Simulation summary

Q: What does RPBE give for O2/NH-terminated TiN(111), NH filling the next N layer (coverage 1.08 per nm², intact) (remark: not checked against measurements; an idealized termination; a bond of the surface opens)?
A: The E_ads (negative for stable adsorption) is -1.55 eV.

Q: What does ωB97M-V//r²SCAN+rVV10 give for ZrCl4 on pristine rutile-type SnO2(110) (coverage 0.78 per nm², intact) (remark: not checked against measurements; partly dissociated, with a bond stretched by over 18%; depends on the slab's thickness; at best metastable, as a reacted form is lower in r2SCAN+rVV10)?
A: The E_ads (negative for stable adsorption) is -3.60 eV.

Task: estimate the RPA+rSE@PBEsol//r²SCAN+rVV10 result for hydroxylated monoclinic ZrO2(-111) (4.5 bridging OH per nm²) with adsorbed CH4 (coverage 0.75 per nm², intact) (remark: not checked against measurements).
Answer: E_ads (negative for stable adsorption) -0.26 eV

Task: estimate the vdW-DF2 result for 3-hexyne adsorbed on bare Mo(110) (coverage 0.89 per nm², intact) (remark: the same calculation in r2SCAN+rVV10 missed its lab check).
Answer: E_ads (negative for stable adsorption) -2.73 eV

Q: What does r²SCAN+rVV10 give for AlMe2Cl adsorbate on pristine Co(0001) (coverage 1.19 per nm², intact) (remark: this method missed its lab check; partly dissociated, with a bond stretched by over 18%; counts from the monomer, though the vapour can be largely dimers; at best metastable, as a reacted form is lower in r2SCAN+rVV10)?
A: The E_ads (negative for stable adsorption) is -1.76 eV.

Q: What does RPA+rSE@PBEsol//r²SCAN+rVV10 give for GaMe3 adsorbed on Si(100)-(2×1), with one Cl on each dimer atom (coverage 0.85 per nm², intact) (remark: not checked against measurements; at best metastable, as a reacted form is lower in r2SCAN+rVV10)?
A: The E_ads (negative for stable adsorption) is -0.37 eV.

Q: What does HSE06-D3//r²SCAN+rVV10 give for SiH4 adsorption on the bare tetragonal-phase SrTiO3(001) slab, SrO termination (coverage 0.83 per nm², intact) (remark: not checked against measurements; the real surface's reconstruction is left out)?
A: The E_ads (negative for stable adsorption) is -1.52 eV.

Q: What does r²SCAN+rVV10 give for W(CO)6 adsorbed on OH-terminated amorphous InGaZnO4 (6.9 OH nm⁻²) (coverage 0.86 per nm², intact) (remark: not checked against measurements; one small patch, and a learned potential made the glass; the surface is metastable, as it has a lower form)?
A: The E_ads (negative for stable adsorption) is -0.73 eV.

Task: estimate the HSE06-D3//r²SCAN+rVV10 result for InMe3 adsorbed on α-cristobalite SiO2(101) with 2.4 OSiMe3 and 2.4 OH per nm² (coverage 0.61 per nm², intact) (remark: not checked against measurements; distant slab atoms move, so it may depend on the cell's size; one of several forms of this termination).
Answer: E_ads (negative for stable adsorption) -0.69 eV

Task: estimate the rev-vdW-DF2//r²SCAN+rVV10 result for SiHCl3 adsorbed on Ge(100)-(2×1), with one H on each dimer atom (coverage 0.78 per nm², intact) (remark: not checked against measurements).
Answer: E_ads (negative for stable adsorption) -0.27 eV

Q: What does r²SCAN+rVV10//rev-vdW-DF2 give for adsorbed Si(CH3)3(OC(CF3)(CHC(CF3)(O))) on iridium (111) (remark: the same calculation in rev-vdW-DF2 missed its lab check)?
A: The adsorption energy (negative values indicate binding) is -2.81 eV and the formation energy with respect to gaseous CH4, SiH4, H2O, HF and H2 is 7.90 eV.

Q: What does ωB97M-V//r²SCAN+rVV10 give for BCl3 on the chlorinated monoclinic HfO2 (-111) surface (Cl: 2.3 terminal, 6.9 bridging per nm²) (coverage 0.76 per nm², intact) (remark: not checked against measurements)?
A: The E_ads (negative for stable adsorption) is -0.41 eV.

Q: What does rev-vdW-DF2//r²SCAN+rVV10 give for hexafluoroacetylacetone (enol) adsorbed on hydroxylated wurtzite ZnO(10-10), with 3.0 terminal OH, 3.0 bridging OH and 3.0 H2O per nm² (coverage 0.75 per nm², intact) (remark: not checked against measurements; at best metastable, as a reacted form is lower in r2SCAN+rVV10)?
A: The E_ads (negative for stable adsorption) is -0.50 eV.

Q: What does vdW-DF2 give for atomic F adsorbed on bare Pt(111) (coverage 0.94 per nm²) (remark: the same calculation in r2SCAN+rVV10 missed its lab check)?
A: The E_ads (negative for stable adsorption) is -2.94 eV and the adsorption energy relative to ½ F2 is -2.03 eV.

Task: estimate the RPA@PBEsol//r²SCAN+rVV10 result for Hf(NMe2)4 adsorbed on amorphous Si3N4 with 4.3 NH2 and 4.3 NH per nm² (coverage 0.86 per nm², intact) (remark: not checked against measurements; one small patch, and a learned potential made the glass; the surface is metastable, as it has a lower form; a bond of the surface opens).
Answer: E_ads (negative for stable adsorption) -1.32 eV

Q: What does rev-vdW-DF2 give for CH4 adsorbed on bare Pd(111) (coverage 0.95 per nm², intact) (remark: the same calculation in r2SCAN+rVV10 missed its lab check)?
A: The E_ads (negative for stable adsorption) is -0.16 eV.

Task: estimate the RPA@PBEsol//r²SCAN+rVV10 result for NH3 on hydroxylated h-La2O3(0001) (10.0 OH/nm²) (coverage 0.83 per nm², intact) (remark: not checked against measurements; one of several forms of this termination; the surface is metastable, as it has a lower form; a bond of the surface opens).
Answer: E_ads (negative for stable adsorption) -0.55 eV

Task: estimate the optB88-vdW//rev-vdW-DF2 result for CO adsorbed on silicon-terminated C54-TiSi2(111) after deposition of 13.2 at./nm² of silicon (1.36 nm² cell) (remark: the same calculation in rev-vdW-DF2 missed its lab check on clean surfaces; the surface itself rearranges; the search may have missed a lower arrangement of the layer).
Answer: adsorption energy (negative values indicate binding) -0.90 eV and shift in adsorption energy vs. the clean surface (positive if weaker) 0.38 eV

Task: estimate the vdW-DF2 result for CHF3 adsorbed on bare Cu(111) (coverage 1.14 per nm², intact) (remark: the same calculation in r2SCAN+rVV10 missed its lab check).
Answer: E_ads (negative for stable adsorption) -0.17 eV

Q: What does vdW-DF2 give for (2,4-dimethylpentadienyl)(ethylcyclopentadienyl)ruthenium adsorbed on Ru(0001), with a full layer of H in fcc hollows (coverage 0.99 per nm², intact) (remark: not checked against measurements)?
A: The E_ads (negative for stable adsorption) is -0.84 eV.

Q: What does optB88-vdW//rev-vdW-DF2 give for surface-bound AlH2(CH3) on aluminum-terminated θ-CuAl2(001) (remark: the same calculation in rev-vdW-DF2 missed its lab check)?
A: The adsorption energy (negative values indicate binding) is -1.89 eV and the formation energy (reference species: Al(s), CH4(g), H2(g)) is -0.48 eV.

Q: What does rev-vdW-DF2 give for H2O adsorbed on Si-terminated CoSi2(111) precovered with 10.8 O per nm² (1.12 nm² cell) (remark: this method missed its lab check on clean surfaces; the surface itself rearranges; the layer rearranges into a lower form than its reference; the layer has a lower arrangement that the search missed; may include a further rebuilding of the surface)?
A: The adsorption energy (negative values indicate binding) is -0.79 eV and the shift in adsorption energy vs. the clean surface (positive if weaker) is -0.45 eV.

Q: What does rev-vdW-DF2//r²SCAN+rVV10 give for HCl adsorption on clean Ia-3 Y2O3(111) (coverage 0.52 per nm², intact) (remark: not checked against measurements; at best metastable, as a reacted form is lower in r2SCAN+rVV10)?
A: The E_ads (negative for stable adsorption) is -0.37 eV.

Task: estimate the RPA+rSE@PBEsol//r²SCAN+rVV10 result for AlMe2Cl adsorbed on hydroxylated bixbyite In2O3(111), with 3.4 bridging OH per nm² (coverage 0.56 per nm², intact) (remark: not checked against measurements; counts from the monomer, though the vapour can be largely dimers; at best metastable, as a reacted form is lower in r2SCAN+rVV10).
Answer: E_ads (negative for stable adsorption) -2.54 eV

Task: estimate the rev-vdW-DF2 result for CH3CCH/CoAl(110) with mixed Al/Co termination (remark: this method missed its lab check).
Answer: adsorption energy (negative values indicate binding) -2.92 eV and formation energy relative to CH4(g) and H2(g) 1.91 eV

Task: estimate the rev-vdW-DF2//r²SCAN+rVV10 result for N2H4 on clean Si0.5Ge0.5(100)-p(2×2) with buckled dimers (coverage 0.82 per nm², intact) (remark: the same calculation in r2SCAN+rVV10 missed its lab check; one random arrangement of the alloy).
Answer: E_ads (negative for stable adsorption) -1.57 eV

Task: estimate the rev-vdW-DF2 result for SiF2/t-MoSi2(112) (Si-terminated) (remark: this method missed its lab check).
Answer: adsorption energy (negative values indicate binding) -1.79 eV and formation energy taking HF(g), SiH4(g) and H2(g) as reference states -2.88 eV

Task: estimate the rev-vdW-DF2//r²SCAN+rVV10 result for tBuNH2 adsorbed on a free monolayer of MoS2 (coverage 0.72 per nm², intact) (remark: not checked against measurements).
Answer: E_ads (negative for stable adsorption) -0.37 eV

Q: What does r²SCAN+rVV10 give for AlMe2(OiPr) adsorbed on bare InP(110) (coverage 0.68 per nm², intact) (remark: this method missed its lab check; counts from the monomer, though the vapour can be largely dimers)?
A: The E_ads (negative for stable adsorption) is -1.96 eV.

Task: estimate the HSE06-D3//r²SCAN+rVV10 result for atomic H adsorbed on fluorinated α-Al2O3(1-102), with 8.2 terminal F and 8.2 bridging F per nm² (coverage 0.82 per nm²) (remark: not checked against measurements; the surface is metastable, as it has a lower form).
Answer: E_ads (negative for stable adsorption) -0.02 eV and adsorption energy relative to ½ H2 2.25 eV

Task: estimate the optB88-vdW//rev-vdW-DF2 result for adsorbed C2H4 on β-phase Mo2N(001) with a mixed Mo–N termination (remark: the same calculation in rev-vdW-DF2 missed its lab check).
Answer: adsorption energy (negative values indicate binding) -1.41 eV and formation energy relative to CH4(g) and H2(g) 0.90 eV

Q: What does r²SCAN+rVV10 give for BuSH adsorbed on bare cubic TaN(100), distorted (coverage 0.65 per nm², intact) (remark: this method missed its lab check; the thin slab distorts; the surface is metastable, as it has a lower form)?
A: The E_ads (negative for stable adsorption) is -1.38 eV.